| formula | symmetry | system | theory | remark | result | experiment |
|---|---|---|---|---|---|---|
| Mg4PtCu | I422 | - | BEEF-vdW | - | volume 19 Å³/atom | - |
| SNF | P-421c | at 2 GPa | DD-r2SCANH | - | computed band gap 6.2 eV | - |
| CaGaRh2Si | I4mm, no. 107 | - | HSE06 | - | computed band gap 0.0 eV | - |
| CuGa2Rh3 | P-3m1, no. 164 | - | PBEsol | - | elastic constant C33 369.6 GPa; elastic constant C44 79.49 GPa; Poisson's ratio (Hill average) 0.324; longitudinal speed of sound in a polycrystal 5.555 km/s; transverse speed of sound in a polycrystal 2.832 km/s; elastic Debye temperature 401.2 K | - |
| stannite Cu2GeTe4Zn | - | under uniaxial strain of -1.5% in the [100] direction | PET-MAD-S 1.6 (machine-learned potential) | without LO-TO splitting | highest zone-center phonon 220 cm-1 | - |
| AlGa2Rh3 | P4/mmm, no. 123 | - | r2SCAN | - | formation energy -0.9 eV/atom | - |
| AgGaO2 | I-42d, no. 122 | under uniaxial strain of +1.2% in the [110] direction | r2SCAN | - | computed band gap 0.5 eV | unstrained AgGaO2 (β, cristobalite type): band gap = 2.18 eV |
| F2InO6Se2Tl | Pm, no. 6 | - | r2SCAN+D3(BJ)-ATM | - | volume 15 Å³/atom | - |
| HfCoNiSi3 | R3m | -0.5% biaxial strain in the (0001) plane | HSE06 | - | computed band gap 0.0 eV | - |
| CMo2 | R-3m, no. 166 | - | LDA | - | volume 12 Å³/atom | - |
| Br3PSr3 | Pm-3m, no. 221 | - | LDA | - | electron effective mass 0.40 m_e | - |
| VTa3CN3 | P3m1 | on the lattice of VW3CN3 | PBEsol | - | mean distance to the nearest neighbour 2.135 Å; mean distance from the Ta site to its 6 nearest neighbours 2.177 Å | - |
| MgSe | Cm, no. 8 | - | DSH | - | computed band gap 4.5 eV | MgSe (zinc blende, F-43m): band gap = 4.05 eV (300 K) |
| MoSi4TiV2 | Pmm2, no. 25 | - | PBEsol | - | elastic Debye temperature 388.4 K | - |
| SiTeI | C2/m | - | rVV10 | doubtful: it relaxed to a cell whose proportions differ from the given one's by over 8% | computed band gap 0.7 eV | - |
| In3Ga2Sb5 | I-4m2 | - | r2SCAN | - | density 5.563 g/cm³; mean distance to the nearest neighbour 2.743 Å; lattice constant a 4.515 Å; lattice constant c 32.00 Å; mean distance from the Sb site to its 4 nearest neighbours 2.768 Å | - |
| Ti6ZnAs2 | P-62m | - | PET-OMat-S (machine-learned potential) | - | formation energy -0.6 eV/atom | - |
| AgPbSc | F-43m, no. 216 | - | PBEsol | - | bulk modulus 77 GPa | - |
| MoSSe | Cm | - | rVV10 | - | formation energy -0.8 eV/atom | - |
| BeSTe2Zn2 | P6_3mc, no. 186 | ε_biax = +1.5% in the (11-20) plane | HSE12s | - | computed band gap 1.4 eV | - |
| CsNaMg2As2 | P4mm | - | PBE0 | - | computed band gap 2.0 eV | - |
| F4PtZn | I-4, no. 82 | - | HSE06 | - | computed smallest direct gap 2.890 eV | - |
| GaN2Y | P3m1, no. 156 | - | PBEsol | doubtful | hole mass (harmonic mean over directions) 1.643 m_e | - |
| CuTa2W2 | I4/mmm, no. 139 | - | PBEsol | without LO-TO splitting | highest zone-center phonon 204 cm-1 | - |
| Cd2HgSe4Zn | Cm, no. 8 | ε_biax = +0.8% in the (001) plane | PET-OMat-S (machine-learned potential) | - | lowest optical phonon at the zone centre (negative if imaginary) 27.20 cm⁻¹ | - |
| B3P2Sb | Imm2, no. 44 | - | r2SCAN | doubtful | mean electronic relative permittivity 9.810; long-wavelength refractive index (mean over directions) 3.132 | - |
| Br6IrKRb2 | Fm-3m, no. 225 | - | PBEsol | - | formation energy -1.3 eV/atom | - |
| Au3Hf2Rh | P4mm, no. 99 | uniaxial strain ∥ [110]: +1%, transverse dimensions constant | r2SCAN | - | lowest optical phonon at the zone centre (negative if imaginary) 64.67 cm⁻¹ | - |
| As2O6Ra | P-31m, no. 162 | - | PBEsol | - | electron effective mass 0.40 m_e | - |
| LaPd2Sb | R-3m, no. 166 | - | r2SCAN | doubtful | resistivity at 300 K 28 μΩ cm | - |
| Zr2VAl3 | R-3m | - | HSE12s | doubtful; without LO-TO splitting | highest zone-center phonon 456 cm-1 | - |
| Ag2Se3Si | P2_1/c, no. 14 | - | r2SCAN | - | volume 24 Å³/atom | - |